First-principles data

Within PET-OMat-S (machine-learned potential), Nb2MoSi2 [P4/mbm] is found to have a mean atomic volume of 15.6 Å3/atom.
ZnNaRbS2 [C2/c, no. 15] was studied in DFT (r2SCAN), where its me* equals 0.28 m_0.